DFT results

Q: What does PET-MAD-S 1.6 (machine-learned potential) give for ordered Ga0.4Al0.6 (No. 12) (under biaxial strain of -2.4% in the (001) plane)?
A: The strain-induced change in total energy is 4.854 meV atom⁻¹ and the average in-plane normal stress (+ tensile, − compressive) is -2.095 GPa.